Calculated properties

AlBiO<sub>3</sub> [C2/m]
functional: PBEsol
Voigt–Reuss–Hill shear modulus: 38.32 GPa
Hill Young's modulus E<sub>H</sub>: 102.8 GPa
polycrystalline Poisson's ratio ν (Hill average): 0.342
longitudinal wave velocity of the polycrystalline aggregate: 4.519 km s⁻¹
v<sub>t</sub> (polycrystal): 2.215 km s⁻¹

MgPd<sub>3</sub>Cu<sub>2</sub> [P-3m1]
functional: PBEsol
formation energy per atom: -0.36 eV atom⁻¹

Lu<sub>2</sub>Pd<sub>3</sub>ZnSi<sub>4</sub> [P-4m2]
functional: HSE06
calculated VBM–CBM gap: 0.00 eV

CO<sub>2</sub> [R-3c], at 1 GPa
functional: HSE06+D3
lattice parameter along the a axis: 9.741 angstrom
c-axis length: 12.02 angstrom
crystallographic density D<sub>x</sub>: 1.775 g/cm³
mean nearest-neighbour (NN) spacing: 1.161 angstrom
lab value: CO2 (solid, Pa-3) at ambient pressure: density = 1.594 g/cm³ (173 K)